Calculated properties

crystal	space group	system	functional	electron affinity (EA) [eV]
CdI2-type vanadium(II) iodide (0001)	-	terminated by I over V, from the bulk band edges	HSE	2.50
CuMgVO4	Cmcm	(010) surface, ending in 2 O over Cu, from the bulk band edges	HSE	4.12